Calculated properties

Task: estimate the r2SCAN result for Sc3MnCo2 [P4/mmm, no. 123].
Answer: Co quadrupolar coupling constant CQ (absolute value) 7.41 MHz and highest zero-field quadrupole resonance frequency of the Co nuclei 1.59 MHz

Q: What does r2SCAN give for the 193Ir Mössbauer effect in Ir4InSn6 [I-42m, no. 121]?
A: The ΔEQ(Ir) is -0.77 mm/s, the iridium electric field gradient (Vzz) is -4.42 ×10²¹ V/m² and the Ir-site field-gradient asymmetry parameter is 0.92.

Task: estimate the r2SCAN+rVV10 result for KAu2AsS4 [I222, no. 23].
Answer: Au quadrupolar coupling constant CQ (absolute value) 613 MHz and highest zero-field quadrupole resonance frequency of the Au nuclei 308 MHz

Task: estimate the r2SCAN result for the 193Ir Mössbauer spectrum of Ir6Ga3Sn2B2 [P-62m].
Answer: ΔEQ(Ir) -4.12 mm/s, iridium electric field gradient (Vzz) -24.8 ×10²¹ V/m² and Ir-site field-gradient asymmetry parameter 0.69

Q: What does r2SCAN give for Co3CuAl4 [P4/mmm]?
A: The ΘCW is -22 K.

Task: estimate the r2SCAN result for NaZn(CO3)(OH) [Pc, no. 7] (temperature: 300 K).
Answer: phonon frequency at which cumulative κ_lat reaches 50% of the total 66 cm-1

Q: What does r2SCAN with HSE06 band edges give for a Zr self-interstitial (Zr_i) in BaZrN2 [P4/nmm, no. 129] (remark: further charges may be stable)?
A: The E(0/+) - E_VBM is 2.06 eV.

Q: What does r2SCAN give for Ba2ScSnO6 [Fm-3m, no. 225]?
A: The K/G is 2.26.

Q: What does r2SCAN give for BaLa2Ru [R3m]?
A: The barium electric field gradient (Vzz) is 2.92 ×10²¹ V/m², the Ba-site field-gradient asymmetry parameter is 0.00, the Ba quadrupolar coupling constant CQ (absolute value) is 16.7 MHz, the highest zero-field quadrupole resonance frequency of the Ba nuclei is 8.35 MHz, the ruthenium electric field gradient (Vzz) is -4.75 ×10²¹ V/m² and the Ru-site field-gradient asymmetry parameter is 0.00.

Task: estimate the r2SCAN with spin–orbit coupling result for Cu2ZnMnTe4 [I-42m, no. 121].
Answer: Mn orbital moment for magnetization along the c axis 0.039 μ_B, Te orbital moment for magnetization along the c axis 0.026 μ_B, Mn orbital moment for magnetization along the a axis 0.038 μ_B and Te orbital moment for magnetization along the a axis 0.024 μ_B

Task: estimate the r2SCAN with HSE06 band edges result for an O-site vacancy (V_O) in foordite (SnNb2O6) (Wyckoff site 8f, x = 0.07, y = 0.08, z = 0.59, optimal growth conditions for forming this defect) (remark: further charges may be stable).
Answer: midgap formation energy 1.02 eV

Task: estimate the HSE06 with spin–orbit coupling result for conduction electrons in Au2S [Pn-3m, no. 224].
Answer: S (300 K, doping 1e+21 cm⁻³) -35 uV/K

Task: estimate the r2SCAN with HSE06 band edges result for a substitutional Sb impurity at the Sn site (Sb_Sn) in ordered Sn0.75Ge0.25O2 [Immm, no. 71] (2a position (0, 0, 0), optimal growth conditions for forming this defect) (remark: further charges may be stable).
Answer: E_form at the VBM (q = 0) 0.14 eV

Task: estimate the r2SCAN with spin–orbit coupling result for Cu2MnSnTeSe3 [Cm, no. 8].
Answer: orbital magnetic moment of manganese with spins along [0.72 −0.02 1] 0.018 μ_B and orbital magnetic moment of manganese with spins along [1 0.37 −0.59] 0.013 μ_B

Task: estimate the r2SCAN+rVV10 result for C3H4LiN7O [P-1, no. 2] (temperature: 300 K).
Answer: phonon frequency at which cumulative κ_lat reaches 50% of the total 62 cm-1 and phonon frequency at which cumulative κ_lat reaches 90% of the total 129 cm-1

Q: What does r2SCAN+U with HSE06's shift give for a-Si–Mg–La–Al–O–N (14.4 at.% Si, 10 at.% Mg, 9.6 at.% La, 6 at.% Al, 55.1 at.% O and 4.8 at.% N) (remark: a learned potential made the glass)?
A: The calculated Eg (Tauc) is 5.348 eV and the refractive index at a wavelength of 633 nm is 1.776.

Q: What does r2SCAN with spin–orbit coupling give for Mn2Ni4GaAl [P4/mmm, no. 123]?
A: The magnetocrystalline anisotropy energy per unit volume is -0.31 MJ/m³ and the MCA energy is -0.030 meV per magnetic atom.

Q: What does r2SCAN give for BaHf4(PO4)6 [R-3, no. 148] (temperature: 300 K)?
A: The κL is 1.2 W/(m K), the isotopically pure κph is 1.2 W/(m K), the κph with boundary scattering for 100 nm grains is 1.1 W/(m K), the lattice thermal diffusivity αL is 0.63 mm²/s and the Cv-weighted anharmonic phonon linewidth as % of frequency is 2.8.

Q: What does r2SCAN give for ZrP2S6 [P42/m]?
A: The hole polaron effective mass is 1.5 m_e.

Q: What does r2SCAN give for Ba2PbOsO6 [P-1, no. 2]?
A: The Pb-site field-gradient asymmetry parameter is 0.71.

Task: estimate the r2SCAN result for Co3Ir2 [C2/m, no. 12] (remark: without LO-TO splitting).
Answer: highest-frequency Γ mode without LO–TO splitting 233 cm-1

Q: What does r2SCAN+U+rVV10 shifted to the HSE06 gap give for K2Fe2Cl7 [C2/m, no. 12]?
A: The ideal solar cell efficiency for a 0.5 μm thick absorber with direct absorption only is 6.8 %.

Q: What does r2SCAN with spin–orbit coupling give for Ni2Se3 [R-3c, no. 167]?
A: The Ni orbital moment for magnetization along the a axis is 0.027 μ_B, the Se orbital moment for magnetization along the a axis is -0.002 μ_B, the orbital magnetic moment of nickel with spins along [0.50 1 0.16] is 0.023 μ_B and the orbital magnetic moment of selenium with spins along [0.50 1 0.16] is 0.001 μ_B.

Task: estimate the r2SCAN+rVV10 result for Sb2Po2Se [R-3m].
Answer: Fermi-level DOS including spin-orbit effects 0.006 per eV per atom